Relaxed structures from a DFT study of interstitial H near the interface of amorphous HfO2 on amorphous In2O3

They can include metastable forms and reference structures, such as a clean host or a free molecule. Learned potentials proposed many of the starting structures, and made any amorphous part.

A periodic cell (HHf40In52O158, charge -1), relaxed in HSE06:
251
Lattice="11 0 0 0 11 0 0 0 26.2338" pbc="T T T"
O 10.865 9.523 0.057
O 9.497 7.21 0.332
Hf 7.699 8.163 0.264
O 5.773 9.487 0.305
O 10.966 4.555 0.42
Hf 5.532 5.535 0.354
In 9.813 0.254 0.613
O 1.052 0.863 0.573
In 1.759 5.696 0.59
O 3.838 6.478 0.577
O 7.722 0.869 0.733
O 2.701 3.686 1.003
O 2.737 9.701 1.124
In 5.722 0.368 1.402
In 0.752 2.91 1.427
In 4.254 8.33 1.41
O 3.772 1.292 1.613
O 6.491 7.174 1.666
O 8.632 9.364 1.723
O 9.907 1.959 1.896
In 10.697 8.344 1.935
In 7.949 2.848 2.033
O 5.56 4.639 2.122
O 1.456 7.229 2.1
In 2.111 0.161 2.462
O 6.106 2.05 2.623
In 4.189 3.094 2.69
O 1.007 4.735 2.887
O 8.286 4.685 3.042
O 0.217 10.162 3.118
O 5.659 10.213 3.238
O 1.355 1.944 3.292
In 6.578 5.911 3.438
O 4.193 7.592 3.38
In 7.479 9.188 3.388
In 10.175 5.323 3.63
O 10.005 7.419 3.748
In 2.355 6.452 3.783
In 10.294 1.398 3.917
O 8.261 1.956 4.062
O 3.476 4.53 4.17
In 6.341 0.951 4.531
O 7.183 7.552 4.506
O 2.692 10.546 4.493
O 4.339 2.03 4.616
O 10.428 3.393 4.732
In 1.567 3.603 4.654
In 4.234 9.054 4.878
O 7.897 10.425 4.977
In 0.828 9.59 5.086
O 2.255 8.024 5.309
O 6.416 4.999 5.387
In 8.316 3.542 5.472
O 1.228 5.575 5.539
O 10.705 0.431 5.688
O 9.236 5.445 5.686
In 8.975 7.471 5.661
In 4.796 3.725 5.787
In 3.216 0.879 6.089
O 5.122 10.722 6.116
O 6.684 2.39 6.152
O 1.813 2.506 6.395
O 10.375 8.846 6.467
O 4.684 7.929 6.639
In 9.016 10.502 6.676
In 10.742 4.86 7.035
In 2.608 6.667 6.961
In 6.042 6.309 7.115
O 4.194 5.209 7.197
O 7.612 7.827 7.206
O 4.227 2.337 7.417
O 9.616 3.01 7.352
In 0.358 1.501 7.513
O 1.919 10.836 7.512
In 6.007 1.293 7.741
In 5.798 9.268 7.887
O 1.603 4.941 8.065
O 7.43 10.721 8.066
O 10.077 6.399 8.318
O 10.171 0.007 8.397
In 2.987 3.545 8.547
O 1.677 7.605 8.526
O 7.282 5.111 8.55
In 0.343 9.154 8.6
O 4.739 10.881 8.886
In 8.262 7.072 9.117
O 5.995 7.602 9.152
O 1.579 2.042 9.306
In 8.709 3.358 9.275
In 2.698 0.195 9.504
O 6.65 2.335 9.455
In 0.721 5.951 9.663
O 9.523 8.807 9.728
O 10.536 4.148 9.761
In 8.639 10.711 10.043
In 6.081 4.434 10.136
O 4.108 4.095 10.154
O 1.423 9.841 10.362
O 9.305 1.668 10.569
In 5.653 0.794 10.668
O 6.675 9.973 10.799
In 0.455 2.79 11.017
O 3.7 0.972 11.186
O 7.888 4.171 11.196
O 7.949 7.16 11.244
In 5.697 7.896 11.202
O 1.71 4.71 11.326
O 0.397 7.102 11.318
O 3.584 7.354 11.294
O 5.765 5.793 11.732
In 9.661 8.19 11.822
In 3.671 5.34 11.93
In 1.949 8.488 11.865
O 8.879 10.146 12.248
In 8.349 2.5 12.337
O 6.641 1.269 12.392
O 1.231 1.718 12.699
O 10.31 3.604 12.672
In 0.379 5.429 12.846
In 7.694 5.663 12.789
In 3.277 2.045 12.88
O 4.416 3.682 13.097
In 6.954 10.358 13.142
O 5.784 8.678 13.173
O 0.137 8.917 13.239
O 9.614 6.584 13.414
O 3.061 9.056 13.524
H 1.432 6.728 13.785
O 9.316 1.536 13.93
In 10.091 10.608 13.891
O 7.229 3.582 13.992
O 1.516 4.115 14.171
O 4.025 6.038 14.191
Hf 0.244 2.583 14.419
O 3.733 0.919 14.533
O 6.751 6.045 14.601
Hf 4.468 8.065 14.718
Hf 5.384 4.385 14.785
In 2.216 10.406 14.787
Hf 10.508 7.65 15.021
O 6.987 0.335 15.096
O 0.533 0.538 15.109
O 9.016 9.187 15.067
O 9.733 3.634 15.299
Hf 8.003 2.388 15.515
Hf 2.377 5.478 15.519
O 1.021 8.787 15.707
O 0.329 5.91 15.752
O 3.557 3.849 15.871
O 6.032 8.38 15.898
O 3.777 9.766 16.071
Hf 4.961 0.674 16.168
O 5.98 2.632 16.196
O 3.216 7.243 16.236
O 9.087 6.613 16.313
O 9.153 1.066 16.549
O 0.887 2.576 16.516
Hf 7.085 6.881 16.532
O 5.631 5.353 16.657
Hf 8.177 10.251 16.665
Hf 9.926 4.843 16.838
O 8.145 3.696 17.177
Hf 2.25 8.62 17.332
Hf 0.089 0.823 17.438
O 10.156 9.928 17.4
O 6.187 10.693 17.415
O 1.996 5.105 17.497
O 3.727 1.244 17.61
Hf 2.619 3.152 17.647
O 7.92 8.521 17.814
O 1.66 10.54 17.774
Hf 6.324 4.123 18.013
O 0.668 7.543 18.166
O 7.289 5.887 18.379
O 4.452 3.535 18.552
O 10.681 4.523 18.689
O 8.242 10.723 18.844
O 1.496 1.73 18.913
Hf 10.018 8.616 18.933
O 10.087 1.616 19.07
Hf 6.514 9.768 19.15
O 3.141 9.08 19.179
Hf 2.925 0.204 19.348
Hf 1.246 5.86 19.369
O 5.802 7.951 19.481
O 2.143 3.905 19.683
O 3.164 6.301 19.691
O 4.933 10.808 19.917
O 8.976 7.276 20.005
Hf 0.219 3.014 20.101
O 6.141 4.472 20.18
Hf 7.077 6.465 20.298
O 10.409 9.97 20.331
Hf 8.911 0.68 20.459
Hf 4.094 3.724 20.523
O 0.43 7.539 20.625
Hf 3.991 7.767 20.554
O 7.175 1.862 20.669
O 3.662 1.757 20.801
O 7.126 10.272 21.121
O 0.271 4.978 21.154
O 1.911 10.788 21.187
O 9.582 2.542 21.355
O 8.413 5.189 21.352
Hf 5.607 0.828 21.571
O 5.411 6.73 21.582
Hf 0.815 9.165 21.79
Hf 7.404 3.56 21.873
Hf 9.868 6.588 21.857
O 1.077 2.521 21.981
O 3.192 4.743 22.012
O 7.771 7.629 22.121
O 2.732 8.146 22.082
O 5.341 2.884 22.221
O 9.272 0.173 22.421
O 9.984 8.563 22.695
O 4.233 10.962 22.748
Hf 2.464 1.122 22.793
Hf 8.014 9.597 22.921
Hf 1.309 4.488 22.994
O 6.42 4.845 23.234
O 0.681 6.509 23.154
Hf 10.224 1.821 23.273
Hf 6.399 6.867 23.434
O 8.204 2.825 23.546
O 6.751 0.364 23.56
Hf 4.406 4.419 23.646
O 6.119 8.891 23.691
O 0.807 0.608 23.77
O 2.98 2.842 23.84
O 1.111 9.055 23.879
O 10.765 3.677 23.998
O 9.283 6.285 23.968
O 4.502 6.464 24.044
Hf 2.565 7.33 24.032
O 2.456 5.24 24.516
Hf 4.985 10.347 24.564
Hf 10.434 7.898 24.732
O 3.117 0.476 24.88
O 3.474 8.954 24.938
O 8.549 9.043 24.85
O 9.369 1.162 25.029
Hf 7.431 1.778 25.105
In 9.408 4.7 25.312
O 6.861 6.595 25.449
O 4.962 3.918 25.544
O 5.47 1.157 25.617
O 1.223 7.339 25.623
Hf 1.759 10.146 25.567
In 3.541 2.268 25.893
O 7.859 3.589 26.208

A periodic cell (HHf40In52O158, charge -1), relaxed in HSE06:
251
Lattice="11 0 0 0 11 0 0 0 26.2338" pbc="T T T"
O 10.881 9.494 0.02
Hf 7.738 8.096 0.238
Hf 5.595 5.497 0.343
O 9.537 7.159 0.294
O 5.784 9.45 0.303
O 10.988 4.533 0.415
In 1.808 5.648 0.548
O 3.89 6.431 0.515
O 1.027 0.865 0.584
In 9.824 0.222 0.665
O 7.733 0.832 0.748
O 2.708 3.664 0.999
O 2.722 9.731 1.094
In 4.187 8.307 1.324
In 5.721 0.352 1.407
In 0.749 2.896 1.434
O 3.784 1.301 1.626
O 6.536 7.097 1.598
O 8.659 9.336 1.677
In 10.771 8.317 1.886
O 9.876 1.962 1.955
O 1.545 7.208 2.026
In 7.936 2.897 2.058
O 5.614 4.6 2.121
In 2.091 0.181 2.454
O 6.143 2.015 2.64
In 4.229 3.091 2.711
O 1.023 4.743 2.914
O 8.331 4.791 2.897
O 0.247 10.127 3.068
O 1.329 1.971 3.308
O 4.221 7.622 3.314
In 7.47 9.301 3.325
O 5.629 10.253 3.258
In 6.612 5.935 3.414
In 10.177 5.316 3.607
O 10.104 7.414 3.698
In 2.392 6.481 3.753
In 10.252 1.539 3.994
O 8.241 2.184 4.181
O 3.52 4.565 4.153
O 7.21 7.631 4.401
O 2.677 10.65 4.514
In 6.364 1.053 4.62
O 4.401 2.106 4.668
In 1.624 3.63 4.66
In 4.229 9.136 4.782
O 10.471 3.487 4.862
O 7.944 10.553 4.892
In 0.824 9.656 5.054
O 2.259 8.094 5.217
O 6.483 5.075 5.4
In 8.995 7.577 5.517
O 1.373 5.624 5.571
O 10.686 0.516 5.711
In 8.34 3.665 5.695
O 9.297 5.562 5.696
In 4.829 3.825 5.831
O 5.095 10.758 6.09
In 3.247 0.931 6.16
O 6.722 2.476 6.305
O 1.839 2.545 6.411
O 10.36 8.934 6.422
O 4.652 8.034 6.574
In 8.977 10.562 6.67
In 2.709 6.797 6.922
In 10.88 5.049 6.981
In 6.072 6.474 7.117
O 7.704 7.917 7.093
O 4.255 5.346 7.188
O 4.233 2.449 7.438
In 0.339 1.642 7.55
O 9.783 3.285 7.594
O 1.889 10.906 7.605
In 5.675 9.504 7.822
In 6.042 1.541 7.999
O 7.396 10.865 8.024
O 1.616 4.993 8.174
O 1.502 7.696 8.31
O 10.107 0.182 8.39
In 2.952 3.553 8.637
O 7.31 5.258 8.599
O 9.967 6.073 8.618
In 0.386 9.392 8.552
O 4.709 0.073 8.945
In 8.28 7.322 9.041
O 6.023 7.814 8.986
O 1.503 2.093 9.366
In 9.116 4.119 9.5
In 2.704 0.274 9.642
O 9.574 8.937 9.617
O 6.567 2.401 9.772
In 0.951 6.192 9.751
In 8.635 10.99 9.994
O 4.184 4.075 10.133
In 6.129 4.521 10.146
O 1.415 9.849 10.389
O 9.381 2.053 10.605
O 10.809 4.595 10.627
O 6.745 10.218 10.796
O 2.74 6.63 10.881
H 4.042 9.002 10.873
In 5.553 0.945 10.963
In 5.697 8.249 11.038
O 7.858 7.485 11.126
In 0.415 2.671 11.218
O 3.574 1.026 11.396
O 7.89 4.468 11.362
O 0.319 7.165 11.489
O 5.606 6.084 11.576
In 2.131 8.413 11.741
In 9.671 8.366 11.772
O 2.058 3.797 11.9
In 3.68 5.147 11.95
O 9.08 10.373 12.009
In 8.303 2.717 12.476
O 6.793 1.286 12.556
In 7.447 6.137 12.721
In 10.952 5.482 12.791
O 0.857 1.39 12.889
In 2.986 2.264 13.033
O 10.229 3.602 13.039
O 4.632 3.568 13.141
O 5.923 8.686 13.155
In 7.216 10.336 13.193
O 0.19 9.026 13.339
O 9.343 6.853 13.374
O 3.139 8.816 13.501
In 10.363 10.902 13.544
O 9.19 1.539 14.071
O 3.87 5.974 14.074
O 7.26 3.578 14.297
O 1.581 3.816 14.447
O 6.434 6.163 14.545
O 3.59 0.933 14.558
O 0.686 6.345 14.603
O 8.78 9.398 14.615
Hf 0.125 2.562 14.678
Hf 4.634 7.93 14.656
In 2.237 10.293 14.678
Hf 5.382 4.274 14.838
Hf 10.438 7.979 15.061
O 6.851 0.311 15.162
O 0.524 0.438 15.27
Hf 2.355 5.461 15.455
Hf 7.919 2.164 15.649
O 1.207 8.738 15.7
O 9.679 3.528 15.755
O 6.247 8.435 15.836
O 3.615 3.87 15.977
O 3.848 9.683 16.009
Hf 4.883 0.546 16.154
O 9.144 6.435 16.227
O 5.878 2.549 16.275
O 3.388 7.122 16.276
Hf 7.14 6.808 16.496
Hf 8.047 10.009 16.472
O 9.12 0.749 16.619
O 0.881 2.392 16.696
O 5.746 5.31 16.737
O 9.989 9.212 16.863
Hf 9.367 4.673 17.317
Hf 2.327 8.485 17.323
Hf 0.098 0.7 17.421
O 1.722 5.034 17.356
O 8.015 3.168 17.538
O 6.221 10.668 17.485
O 3.632 1.1 17.607
Hf 2.574 3.105 17.629
O 7.805 8.315 17.799
O 1.486 10.325 17.928
Hf 6.228 3.924 18.025
O 0.695 7.452 18.122
O 7.643 5.567 18.291
O 4.402 3.344 18.587
O 10.604 4.422 18.808
Hf 9.94 8.563 18.81
O 8.49 10.32 18.831
O 1.511 1.613 19.004
O 10.082 1.519 19.061
Hf 6.573 9.641 19.126
O 3.22 8.999 19.159
Hf 1.213 5.792 19.334
Hf 2.922 0.109 19.363
O 5.838 7.806 19.398
O 2.131 3.859 19.624
O 3.151 6.229 19.577
O 9.057 7.156 19.919
O 4.971 10.691 19.933
Hf 0.247 2.885 20.129
O 6.12 4.42 20.107
Hf 7.146 6.359 20.225
O 10.505 9.855 20.253
Hf 8.957 0.544 20.438
Hf 4.087 3.616 20.537
Hf 4.019 7.639 20.499
O 7.22 1.754 20.632
O 0.494 7.382 20.63
O 3.669 1.653 20.824
O 7.193 10.202 21.074
O 0.291 4.865 21.193
O 1.945 10.693 21.231
O 8.427 5.091 21.308
O 9.609 2.421 21.362
Hf 5.636 0.731 21.545
O 5.472 6.618 21.508
Hf 0.845 9.049 21.725
Hf 9.917 6.481 21.835
Hf 7.439 3.452 21.853
O 1.105 2.426 22.003
O 3.201 4.675 21.991
O 7.8 7.544 22.023
O 2.782 8.036 22.041
O 5.378 2.81 22.167
O 9.344 0.064 22.392
O 10.015 8.465 22.643
Hf 2.502 1.036 22.809
O 4.276 10.896 22.758
Hf 8.051 9.511 22.895
Hf 1.331 4.407 23.006
O 6.452 4.757 23.208
O 0.695 6.433 23.171
Hf 10.249 1.734 23.291
Hf 6.444 6.786 23.371
O 8.227 2.733 23.526
O 6.8 0.276 23.553
Hf 4.436 4.368 23.633
O 6.152 8.811 23.65
O 0.85 0.557 23.842
O 3.011 2.79 23.827
O 1.143 8.999 23.828
O 9.29 6.212 23.925
O 10.782 3.596 24.009
O 4.536 6.414 23.964
Hf 2.603 7.281 24.004
O 2.498 5.191 24.506
Hf 5.032 10.28 24.564
Hf 10.471 7.829 24.69
O 8.583 8.957 24.801
O 3.164 0.433 24.885
O 3.493 8.903 24.936
O 9.386 1.081 25.039
Hf 7.458 1.716 25.115
In 9.429 4.659 25.309
O 6.895 6.54 25.392
O 4.988 3.877 25.529
Hf 1.749 10.13 25.515
O 5.499 1.109 25.607
O 1.254 7.297 25.595
In 3.563 2.241 25.892
O 7.875 3.544 26.189

A periodic cell (HHf80In104O316, charge +1), relaxed in HSE06:
501
Lattice="11 11 0 -11 11 0 0 0 26.2338" pbc="T T T"
O -0.124 9.492 0.028
O -0.129 20.494 0.025
Hf -3.283 8.114 0.247
O -1.481 7.164 0.301
Hf 7.715 8.119 0.251
O -5.214 9.457 0.293
O 5.791 9.463 0.291
Hf -5.461 16.523 0.349
O -1.482 18.167 0.304
O -0.006 4.536 0.403
Hf -5.443 5.515 0.357
O -0.005 15.539 0.4
O 3.844 6.472 0.534
O 3.859 17.461 0.53
In 1.774 5.682 0.619
In -1.165 11.231 0.64
In 9.83 11.23 0.646
O -9.958 11.852 0.574
O 1.048 11.85 0.574
In 1.784 16.678 0.592
O -3.261 11.839 0.742
O 7.736 11.844 0.745
O 2.712 3.673 0.995
O 2.713 14.672 0.996
O -8.263 9.712 1.103
O 2.746 9.711 1.108
In 0.759 2.894 1.42
In -6.775 8.313 1.383
In 4.24 8.317 1.398
In -5.27 11.35 1.4
In 5.729 11.351 1.403
In 0.761 13.899 1.422
O -4.498 7.13 1.63
O 6.481 7.145 1.632
O -7.215 12.288 1.607
O 3.785 12.289 1.612
O -2.359 9.323 1.704
O 8.639 9.326 1.707
O -1.102 1.961 1.922
In -0.286 8.327 1.917
O -1.098 12.961 1.917
In -0.28 19.323 1.914
In -3.054 13.857 2.038
In 7.944 13.862 2.045
O 1.491 7.239 2.09
O -5.433 15.626 2.118
O 5.574 15.618 2.127
O 1.497 18.228 2.074
In -8.895 11.166 2.454
In 2.108 11.165 2.458
O -4.881 13.032 2.625
O 6.12 13.028 2.633
In -6.798 14.084 2.699
In 4.203 14.082 2.704
O 1.006 4.755 2.897
O 1.002 15.747 2.899
O -2.699 4.735 2.958
O -2.705 15.73 2.961
O 0.212 10.165 3.073
O 0.215 21.159 3.069
O 1.353 1.96 3.295
O -5.357 10.23 3.255
O 5.635 10.227 3.259
O 1.354 12.958 3.296
In -4.41 5.91 3.437
O -6.814 7.605 3.365
O 4.185 7.604 3.379
In -3.531 9.225 3.368
In 7.466 9.23 3.371
In -4.417 16.914 3.432
In -0.84 5.33 3.623
In -0.842 16.33 3.615
In 2.351 6.471 3.801
O -0.932 7.437 3.764
In 2.352 17.466 3.789
O -0.929 18.434 3.761
In -0.716 12.467 3.947
In -0.719 1.476 3.951
O -2.75 13.044 4.113
O 8.248 13.054 4.124
O 3.49 4.528 4.168
O 3.49 15.524 4.169
O -3.798 7.571 4.463
O 7.206 7.571 4.46
O -8.342 10.587 4.515
O 2.656 10.588 4.524
In -4.66 11.985 4.568
In 6.338 11.99 4.578
O -6.639 13.036 4.65
In 1.585 3.621 4.655
O 4.362 13.032 4.659
In 1.584 14.617 4.655
O -0.553 3.443 4.801
O -0.556 14.437 4.801
In -6.8 9.082 4.854
In 4.197 9.083 4.867
In 0.777 9.594 5.034
O -3.112 10.471 4.958
O 7.877 10.476 4.961
In 0.777 20.597 5.034
O 2.22 8.062 5.305
O 2.221 19.06 5.291
O -4.58 5.015 5.412
O -4.584 16.021 5.406
In -2.698 3.58 5.578
O 1.29 5.595 5.573
In -2.03 7.514 5.642
In -2.699 14.58 5.558
O 1.29 16.594 5.567
In -2.031 18.512 5.644
O -0.307 0.475 5.696
O -1.776 5.485 5.67
O -0.3 11.475 5.699
O -1.779 16.484 5.659
In -6.208 14.749 5.809
In 4.792 14.745 5.814
In -7.799 11.899 6.126
In 3.198 11.896 6.143
O -5.926 10.711 6.164
O 5.062 10.707 6.185
O -4.314 13.401 6.23
O 6.685 13.394 6.248
O 1.819 2.552 6.423
O 1.819 13.549 6.424
O -0.647 8.904 6.463
O -0.655 19.909 6.459
O -6.375 7.941 6.624
O 4.618 7.941 6.638
In -2.009 10.551 6.671
In 8.98 10.555 6.673
In -0.231 4.945 6.997
In 2.612 6.746 6.998
In -0.235 15.943 6.983
In 2.612 17.746 6.983
In -4.987 6.357 7.138
In 6.012 6.36 7.135
O 4.175 5.232 7.22
O -3.411 7.864 7.168
O 7.583 7.86 7.17
O 4.17 16.234 7.216
In 0.331 1.587 7.53
O -1.358 3.124 7.45
In 0.332 12.59 7.535
O -6.794 13.371 7.458
O 4.203 13.374 7.466
O -1.356 14.126 7.455
O -9.119 10.918 7.609
O 1.884 10.922 7.644
In -5.282 9.35 7.859
In 5.696 9.358 7.882
In -5.008 12.379 7.87
In 5.985 12.382 7.895
O 1.56 5.025 8.144
O -3.599 10.772 8.07
O 7.39 10.769 8.079
O 1.549 16.02 8.139
O -0.937 6.432 8.3
O -0.951 17.431 8.284
O -0.876 11.111 8.396
O 10.116 11.112 8.393
In 2.963 3.623 8.545
In 2.961 14.631 8.547
O 1.652 18.701 8.541
O -3.728 5.15 8.604
O 1.665 7.699 8.57
In 0.393 9.308 8.589
O -3.733 16.157 8.61
In 0.376 20.305 8.578
O -6.288 10.96 8.993
O 4.698 10.976 9.03
In -2.733 7.174 9.067
O -5.048 7.679 9.095
O 5.94 7.685 9.107
In -2.74 18.179 9.07
O 1.513 2.171 9.367
In -2.293 3.508 9.359
O 1.503 13.184 9.37
In -2.293 14.518 9.357
In -8.329 11.35 9.581
In 2.662 11.373 9.628
O -4.383 13.378 9.6
O 6.612 13.379 9.619
In 0.669 6.076 9.7
O -1.423 8.865 9.682
In 0.658 17.09 9.676
O -1.433 19.863 9.683
O -0.556 4.372 10.018
In -2.372 10.801 9.989
In 8.616 10.805 9.998
O -0.57 15.398 10.043
O 4.046 4.206 10.171
O 4.045 15.223 10.163
In -4.967 15.475 10.172
In 6.034 15.473 10.17
O -9.621 9.98 10.42
O 1.375 9.985 10.458
O -1.677 1.809 10.63
O -1.678 12.813 10.628
O -4.306 9.998 10.829
O 6.682 10.013 10.847
In -5.387 11.797 10.838
In 5.586 11.816 10.884
In 0.371 2.902 11.096
In -5.326 8.009 11.146
In 0.361 13.906 11.09
O -3.063 7.3 11.163
In 5.683 8.008 11.161
O -3.079 18.31 11.168
O -3.184 4.253 11.313
O -7.427 7.445 11.257
O 3.577 7.449 11.32
O -7.359 12.094 11.306
O -3.187 15.245 11.315
O 0.451 7.154 11.444
O 3.614 12.15 11.355
O 0.466 18.158 11.424
O 1.673 4.746 11.545
O 1.682 15.723 11.56
O -5.264 5.913 11.698
O 5.731 5.9 11.716
In -1.317 8.271 11.79
In -1.308 19.27 11.796
In 1.994 19.605 11.846
In 3.654 5.415 11.95
In 1.978 8.595 11.872
In 3.659 16.434 11.941
O -1.965 10.289 12.061
O 9.046 10.285 12.06
In -2.721 13.571 12.43
In 8.288 13.585 12.433
O -4.269 12.176 12.493
O 6.755 12.181 12.503
O 1.005 1.627 12.742
In -3.352 5.87 12.713
O 0.975 12.599 12.72
In -3.329 16.865 12.716
O -0.764 3.683 12.872
O -0.76 14.681 12.882
In 0.221 16.514 12.918
In 0.234 5.511 12.95
In -7.894 13.156 12.993
In 3.049 13.282 13.034
O -6.598 14.704 13.122
O 4.463 14.73 13.099
O -5.192 8.686 13.169
O 5.775 8.733 13.177
In -3.817 10.249 13.205
In 7.204 10.257 13.218
O 0.135 9.042 13.296
In -0.463 11.017 13.263
In 10.504 11.002 13.318
O 0.191 20.053 13.277
O -1.521 6.774 13.399
O -1.498 17.785 13.369
O -7.91 9.108 13.534
O 2.991 9.048 13.642
O -1.714 12.552 14.001
O 9.29 12.57 14.01
O 3.965 17.098 14.146
O 3.996 6.085 14.188
O -3.81 14.459 14.168
O 7.201 14.461 14.18
O 1.623 14.904 14.228
O 1.518 4.038 14.276
Hf 0.127 2.67 14.602
O -4.276 5.997 14.561
O -7.34 12.006 14.604
O 3.72 12.067 14.587
Hf 0.122 13.663 14.593
O -4.264 17.003 14.556
O 0.817 6.553 14.688
Hf -6.515 8.101 14.689
Hf 4.52 8.095 14.701
O -2.371 9.213 14.673
O 8.719 9.268 14.677
O 0.774 17.423 14.717
In -8.762 10.437 14.839
Hf -5.604 15.326 14.796
Hf 5.408 15.318 14.797
In 2.31 10.561 14.876
H 1.659 8.226 15.025
O 0.514 0.557 15.119
Hf -0.724 7.989 15.086
O -4.095 11.35 15.148
O 0.521 11.545 15.112
Hf -0.564 19.023 15.11
O 6.917 11.352 15.151
Hf 2.417 5.502 15.52
Hf 2.428 16.509 15.507
Hf -3.058 13.206 15.604
Hf 7.953 13.206 15.616
O -1.322 3.624 15.667
O 1.208 8.809 15.659
O -1.316 14.624 15.655
O 1.186 19.834 15.713
O -4.9 8.386 15.845
O 6.13 8.389 15.845
O 3.593 3.875 15.932
O 3.608 14.875 15.932
O -7.159 9.765 16.081
O 3.856 9.785 16.089
O -1.792 6.51 16.242
Hf -6.073 11.622 16.201
Hf 4.968 11.645 16.21
O 3.261 7.249 16.293
O -5.098 13.601 16.258
O 5.914 13.602 16.272
O -1.768 17.519 16.256
O 3.314 18.196 16.308
Hf -3.885 6.833 16.433
Hf -3.844 17.83 16.431
Hf -2.923 10.08 16.478
Hf 8.103 10.07 16.485
O 0.912 2.453 16.597
O -1.836 11.817 16.576
O 9.161 11.825 16.59
O 0.907 13.45 16.596
O -5.296 5.347 16.696
O -5.291 16.355 16.687
O -0.964 9.293 16.829
O -0.964 20.331 16.893
Hf -1.62 4.729 17.3
Hf -1.605 15.736 17.287
Hf 0.104 0.787 17.405
O 1.731 5.07 17.364
Hf 0.101 11.797 17.404
O 1.746 16.062 17.361
Hf 2.264 19.535 17.377
O -2.964 3.226 17.484
Hf 2.32 8.536 17.497
O -4.742 10.712 17.473
O 6.271 10.718 17.476
O -2.963 14.231 17.461
O -7.332 12.171 17.631
O 3.668 12.177 17.622
Hf 2.585 14.145 17.64
Hf 2.579 3.139 17.652
O -3.183 8.371 17.734
O 7.815 8.369 17.75
O 1.524 10.405 17.815
O -9.487 10.425 17.882
Hf -4.757 14.986 17.99
Hf 6.243 14.989 18.006
O 0.678 7.524 18.147
O 0.666 18.489 18.138
O -3.357 5.617 18.241
O -3.354 16.613 18.235
O -6.592 14.442 18.561
O 4.407 14.439 18.565
O -0.39 4.453 18.784
Hf -1.099 8.614 18.794
O -2.497 10.36 18.797
O 8.498 10.364 18.822
O -0.385 15.449 18.78
Hf -1.08 19.608 18.817
O 1.507 12.67 18.943
O -0.897 1.547 19.048
O 1.518 1.692 18.952
O -0.906 12.551 19.039
Hf -4.421 9.66 19.116
Hf 6.587 9.674 19.125
O -7.823 9.048 19.185
O 3.217 9.089 19.224
Hf 1.203 5.828 19.372
O -5.157 7.833 19.379
O 5.844 7.851 19.413
Hf -8.069 11.149 19.378
Hf 2.951 11.191 19.391
Hf 1.21 16.827 19.366
O 3.116 6.377 19.501
O 2.151 3.918 19.632
O 2.138 14.893 19.628
O 3.139 17.287 19.579
O -1.955 7.203 19.9
O -6.02 10.695 19.923
O 4.997 10.755 19.908
O -1.958 18.191 19.907
Hf 0.255 2.925 20.139
Hf 0.249 13.926 20.135
O -4.85 15.443 20.078
O 6.139 15.46 20.086
Hf -3.855 6.392 20.232
O -0.487 9.877 20.229
Hf -3.851 17.384 20.226
O -0.494 20.883 20.255
Hf -2.038 11.57 20.43
Hf 8.967 11.575 20.441
Hf -6.978 7.683 20.513
Hf 4.04 7.669 20.546
Hf -6.88 14.627 20.536
Hf 4.103 14.66 20.534
O -3.774 12.768 20.611
O 7.234 12.784 20.625
O 0.488 18.407 20.65
O 0.498 7.4 20.662
O -7.318 12.673 20.791
O 3.665 12.695 20.796
O -3.782 10.211 21.046
O 7.206 10.223 21.062
O 0.295 4.89 21.178
O -9.065 10.732 21.214
O 1.936 10.734 21.212
O 0.291 15.89 21.177
O -2.559 5.116 21.286
O -1.392 13.444 21.342
O -2.564 16.113 21.292
O -1.378 2.444 21.352
O 5.474 6.623 21.511
O -5.525 6.658 21.506
Hf -5.345 11.74 21.55
Hf 5.658 11.76 21.556
Hf 0.846 9.079 21.741
Hf 0.844 20.079 21.741
Hf -3.548 14.469 21.84
Hf 7.449 14.482 21.849
Hf -1.095 17.513 21.849
Hf -1.091 6.512 21.854
O 1.122 2.455 21.987
O 3.224 4.704 21.962
O -3.192 7.553 22.023
O 1.107 13.452 21.991
O 3.206 15.699 21.981
O -3.2 18.556 22.018
O 2.773 19.06 22.046
O 2.778 8.058 22.057
O -5.607 13.822 22.144
O 5.384 13.835 22.144
O -1.653 11.082 22.37
O 9.34 11.087 22.387
O -0.986 8.494 22.649
O -6.731 10.916 22.742
O 4.271 10.921 22.737
O -0.992 19.492 22.652
Hf -8.5 12.056 22.814
Hf 2.496 12.059 22.817
Hf -2.946 9.53 22.895
Hf 8.048 9.531 22.896
Hf 1.339 4.427 23.007
Hf 1.329 15.428 23.011
O -4.55 4.781 23.189
O 0.678 6.437 23.185
O -4.541 15.77 23.194
O 0.67 17.439 23.183
Hf -0.752 1.752 23.291
Hf -0.753 12.75 23.284
Hf -4.548 6.803 23.39
Hf 6.472 6.791 23.398
O -4.207 11.294 23.509
O 6.791 11.298 23.521
O -2.773 13.739 23.508
O 8.225 13.751 23.516
O -4.849 8.831 23.631
O 6.148 8.824 23.629
Hf -6.56 15.393 23.628
Hf 4.432 15.393 23.636
O 1.139 9.006 23.843
O -10.156 11.574 23.824
O 0.842 11.57 23.822
O -7.979 13.809 23.812
O 3.013 13.809 23.821
O 1.135 20.011 23.838
O -1.733 6.235 23.927
O -1.747 17.238 23.927
O -0.217 3.619 23.993
O 4.557 6.431 23.982
Hf 2.604 7.292 24.03
O -0.228 14.616 23.993
O 4.541 17.435 23.967
Hf 2.598 18.297 24.017
O 2.518 5.206 24.481
O 2.504 16.209 24.492
Hf -5.978 10.289 24.553
Hf 5.024 10.289 24.552
Hf -0.534 7.846 24.71
Hf -0.539 18.848 24.708
O -2.432 8.97 24.806
O 8.561 8.971 24.809
O -7.507 8.921 24.921
O 3.497 8.921 24.924
O -7.843 11.445 24.877
O 3.158 11.443 24.875
O -1.62 12.077 25.015
O 9.38 12.09 25.025
Hf -3.541 12.733 25.107
Hf 7.456 12.739 25.112
In -1.569 4.677 25.31
In -1.571 15.68 25.31
O -4.125 6.554 25.414
O -4.119 17.549 25.424
Hf -9.242 10.131 25.537
Hf 1.764 10.128 25.542
O -6.011 14.895 25.524
O 4.99 14.895 25.526
O 1.25 7.299 25.611
O -5.494 12.112 25.589
O 5.502 12.116 25.594
O 1.249 18.308 25.604
In 3.57 13.247 25.89
In -7.429 13.251 25.886
O -3.113 3.544 26.183
O -3.105 14.533 26.177
